Computed values

When CaZnSi in No. 74 (lattice fixed to that of CaAlSi) is calculated with rVV10, the density of states N(E) averaged over approximately EF ± 0.2 eV is 0.368 states/eV per atom.
We ran PBEsol on Pt2Al3 in No. 164 and found that its density of states N(E) averaged over approximately EF ± 0.2 eV is 0.173 states/eV per atom.
When Zr2TiCu in No. 131 is calculated with r²SCAN, the density of states N(E) averaged over approximately EF ± 0.2 eV is 1.194 states/eV per atom.
When Ru2ZrN in Cmmm is calculated with LDA, the density of states N(E) averaged over approximately EF ± 0.2 eV is 0.675 states/eV per atom.
We ran HISS on BaRu in No. 194 and found that its density of states N(E) averaged over approximately EF ± 0.2 eV is 0.892 states/eV per atom and its average Fermi velocity is 5.102 10⁵ m/s.
We ran HSE06 on MnIn in No. 191 (+2% uniaxial deformation along [11-20], cell otherwise fixed) and found that its density of states N(E) averaged over approximately EF ± 0.2 eV is 0.436 states/eV per atom, its spin polarization P close to the Fermi level is -24.40 %, its highest spin magnetic moment among all atomic sites is 4.311 μ_B, its elastic strain energy is 2.371 meV atom⁻¹ and its σ_uniaxial (tensile > 0) is 1.485 GPa.
When Mg4Pt2GaGe in No. 187 is calculated with r2SCAN+SOC, the density of states N(E) averaged over approximately EF ± 0.2 eV is 0.152 states/eV per atom.
We ran PBEsol on Co2CuAl3 in No. 65 and found that its density of states N(E) averaged over approximately EF ± 0.2 eV is 0.587 states/eV per atom, its polycrystalline shear modulus in the Voigt-Reuss-Hill approximation is 50.87 GPa, its polycrystalline Young's modulus (Hill) is 138.8 GPa, its νH is 0.365, its polycrystalline longitudinal sound velocity is 6.222 km s⁻¹ and its polycrystalline shear wave velocity is 2.872 km s⁻¹.
We ran AM05 on Y4ScAl5 in No. 123 and found that its density of states N(E) averaged over approximately EF ± 0.2 eV is 0.408 states/eV per atom.
We ran LDA on LaAgSb2 in P4/nmm and found that its density of states N(E) averaged over approximately EF ± 0.2 eV is 0.232 states/eV per atom.
We ran PBEsol on Co4AlIn2Ge in No. 47 ((001)-plane biaxial strain: +1.5%) and found that its density of states N(E) averaged over approximately EF ± 0.2 eV is 0.520 states/eV per atom, its spin polarization P close to the Fermi level is 29.53 %, its highest spin magnetic moment among all atomic sites is 0.629 μ_B, its elastic strain energy is 5.183 meV atom⁻¹ and its ⟨σ∥⟩ (tension positive) is 4.087 GPa.
When TaPt2Ni in I-4m2 is calculated with PBEsol, the density of states N(E) averaged over approximately EF ± 0.2 eV is 0.384 states/eV per atom, the average Fermi velocity is 4.768 10⁵ m/s, the polycrystalline shear modulus in the Voigt-Reuss-Hill approximation is 110.1 GPa, the polycrystalline Young's modulus (Hill) is 291.6 GPa, the elastic stiffness c11 is 373.4 GPa and the elastic stiffness c12 is 249.9 GPa.
When CaPd2Sn in No. 166 (+1.5% strain applied along the [1-100] axis) is calculated with HSE06, the density of states N(E) averaged over approximately EF ± 0.2 eV is 0.423 states/eV per atom, the average Fermi velocity is 8.144 10⁵ m/s, the elastic strain energy is 1.484 meV atom⁻¹ and the σ_uniaxial (tensile > 0) is 1.544 GPa.
We ran PBEsol on TiIr2Cu in No. 139 and found that its density of states N(E) averaged over approximately EF ± 0.2 eV is 0.844 states/eV per atom, its average Fermi velocity is 3.799 10⁵ m/s, its polycrystalline shear modulus in the Voigt-Reuss-Hill approximation is 104.3 GPa, its polycrystalline Young's modulus (Hill) is 276.1 GPa, its elastic stiffness c11 is 373.8 GPa and its elastic stiffness c12 is 190.4 GPa.
We ran LDA on SrMgAg5 in No. 119 (remark: doubtful) and found that its density of states N(E) averaged over approximately EF ± 0.2 eV is 0.406 states/eV per atom.
When ScNbSn in No. 129 is calculated with PBEsol, the density of states N(E) averaged over approximately EF ± 0.2 eV is 1.031 states/eV per atom, the free-carrier plasma energy averaged over all directions is 3.460 eV, the Drude ħω_p (ab-plane component) is 3.681 eV, the intraband plasma frequency ωp (E ∥ c) is 2.970 eV, the bulk resistivity × MFP, directional mean is 11.94 10⁻¹⁶ Ω m² and the in-plane ρλ product is 11.34 10⁻¹⁶ Ω m².
When HfZrAuAg in No. 99 is calculated with r²SCAN, the density of states N(E) averaged over approximately EF ± 0.2 eV is 0.506 states/eV per atom, the average Fermi velocity is 4.835 10⁵ m/s, the free-carrier plasma energy averaged over all directions is 4.269 eV, the Drude ħω_p (ab-plane component) is 4.430 eV, the intraband plasma frequency ωp (E ∥ c) is 3.927 eV and the bulk resistivity × MFP, directional mean is 14.39 10⁻¹⁶ Ω m².
When TiPtHg in No. 129 (lattice fixed to that of TiPtAu) is calculated with WC, the density of states N(E) averaged over approximately EF ± 0.2 eV is 0.924 states/eV per atom.
We ran r²SCAN on Au3B2 in No. 167 and found that its density of states N(E) averaged over approximately EF ± 0.2 eV is 0.248 states/eV per atom.
When Ba2Au2CoO2Se2 in I4/mmm is calculated with rVV10, the density of states N(E) averaged over approximately EF ± 0.2 eV is 0.507 states/eV per atom, the spin polarization P close to the Fermi level is -72.05 % and the highest spin magnetic moment among all atomic sites is 1.957 μ_B.
We ran HISS on B2 CoFe in Pm-3m (-2.4% biaxial strain in the (110) plane) and found that its density of states N(E) averaged over approximately EF ± 0.2 eV is 0.119 states/eV per atom, its spin polarization P close to the Fermi level is 79.02 %, its highest spin magnetic moment among all atomic sites is 3.399 μ_B, its elastic strain energy is 18.75 meV atom⁻¹ and its ⟨σ∥⟩ (tension positive) is -10.96 GPa. In experiments on unstrained CoFe (CuZn type, Pm-3m), the ordered moment is 3 μB (for Fe, ordered state).
When MgBeSbH in P3m1 is calculated with HSE12, the density of states N(E) averaged over approximately EF ± 0.2 eV is 0.086 states/eV per atom.
When TiNbZn2 in No. 123 (-1% strain applied along the [100] axis) is calculated with HSE12, the density of states N(E) averaged over approximately EF ± 0.2 eV is 0.421 states/eV per atom, the average Fermi velocity is 5.731 10⁵ m/s, the elastic strain energy is 0.748 meV atom⁻¹ and the σ_uniaxial (tensile > 0) is -1.351 GPa.
We ran r2SCAN-L on AgPd2Sn in No. 99 and found that its density of states N(E) averaged over approximately EF ± 0.2 eV is 0.474 states/eV per atom.